We ran r2SCAN+rVV10 on the interface between Ni(001) and GeO2(101) (rutile type) (remark: this method failed a lab check: a work of adhesion's change between two substrates) and found that its W_sep is 2.21 J/m2, its work of adhesion (capped at twice the metal surface energy) is 2.21 J/m2 and its wetting angle θ is 104 degrees.
When a Ti3Al(10-10) [P63/mmc]/Ba2SnO4(001) [I4/mmm] stack, coincidence cell 2 is calculated with r2SCAN+rVV10 (remark: this method failed a lab check: work of separation), the W_sep is 1.35 J/m2.
We ran r2SCAN+rVV10 on an Al(111) [Fm-3m]/GdAlO3(100) [Pnma] stack (remark: this method failed a lab check: work of separation) and found that its W_sep is 1.17 J/m2.
We ran r2SCAN+rVV10 on P-3m1 Mg3Nb6O11(01-12) on Pm-3m BaSnO3(110) and found that its W_sep is 2.92 J/m2, its minimum distance across the interface d_min is 1.90 Å and its dipole-induced potential shift at the interface is -0.953 eV.